Computed values

scalar-relativistic CCSD(T) gives an isolated pair of neutral Cu and Ge atoms (lowest electronic state found, head-on collision, by centre-of-mass energy) (remark: not checked against measurements) a distance of closest approach (at 1 eV) of 1.707 Å, a distance of closest approach (at 3 eV) of 1.617 Å, a distance of closest approach (at 10 eV) of 1.442 Å, a distance of closest approach (at 30 eV) of 1.230 Å, a distance of closest approach (at 100 eV) of 0.994 Å and a distance of closest approach (at 300 eV) of 0.785 Å.
scalar-relativistic MP2 gives an isolated neutral Fe–Mo atom pair (lowest-energy state found, zero impact parameter, as a function of c.m. collision energy) (remark: not checked against measurements) a distance of closest approach (at 300 eV) of 0.794 Å, a distance of closest approach (at 1000 eV) of 0.596 Å and a distance of closest approach (at 3000 eV) of 0.416 Å.
scalar-relativistic Hartree-Fock predicts that an isolated neutral Y–La atom pair (lowest-energy state found, zero impact parameter, as a function of c.m. collision energy) (remark: not checked against measurements) has a distance of closest approach (at 3000 eV) of 0.505 Å.
scalar-relativistic PBE0 predicts that an isolated neutral Ba–Os atom pair (lowest-energy state found, zero impact parameter, as a function of c.m. collision energy) (remark: not checked against measurements; lacks spin-orbit coupling, which matters here) has a distance of closest approach (at 1 eV) of 1.905 Å, a distance of closest approach (at 3 eV) of 1.831 Å, a distance of closest approach (at 10 eV) of 1.682 Å, a distance of closest approach (at 30 eV) of 1.494 Å and a distance of closest approach (at 100 eV) of 1.251 Å.
scalar-relativistic r²SCAN predicts that an isolated neutral In–Pt atom pair (lowest-energy state found, zero impact parameter, as a function of c.m. collision energy) (remark: not checked against measurements; lacks spin-orbit coupling, which matters here) has a distance of closest approach (at 1 eV) of 1.917 Å, a distance of closest approach (at 3 eV) of 1.852 Å, a distance of closest approach (at 10 eV) of 1.708 Å, a distance of closest approach (at 30 eV) of 1.513 Å, a distance of closest approach (at 100 eV) of 1.253 Å and a distance of closest approach (at 300 eV) of 1.002 Å.
scalar-relativistic MP2 gives an isolated neutral N–Cs atom pair (lowest-energy state found, zero impact parameter, as a function of c.m. collision energy) (remark: not checked against measurements) a distance of closest approach (at 1 eV) of 1.780 Å, a distance of closest approach (at 3 eV) of 1.585 Å, a distance of closest approach (at 10 eV) of 1.375 Å, a distance of closest approach (at 30 eV) of 1.168 Å, a distance of closest approach (at 100 eV) of 0.924 Å and a distance of closest approach (at 300 eV) of 0.684 Å.
scalar-relativistic ωB97M-V gives an isolated neutral Mn–Sr atom pair (lowest-energy state found, zero impact parameter, as a function of c.m. collision energy) (remark: not checked against measurements) a distance of closest approach (at 1000 eV) of 0.579 Å and a distance of closest approach (at 3000 eV) of 0.3995 Å.
scalar-relativistic Hartree-Fock predicts that an isolated neutral Zr–La atom pair (lowest-energy state found, zero impact parameter, as a function of c.m. collision energy) (remark: not checked against measurements) has a distance of closest approach (at 1000 eV) of 0.710 Å and a distance of closest approach (at 3000 eV) of 0.508 Å.